Calculated properties

formula & space group & method & calculated lowest direct bandgap [eV] \\
\hline
SiPBr & Ima2 & LDA & 1.193 \\
ordered Hf₀.₅Ti₀.₅I₄ & C2 & LDA & 0.980 \\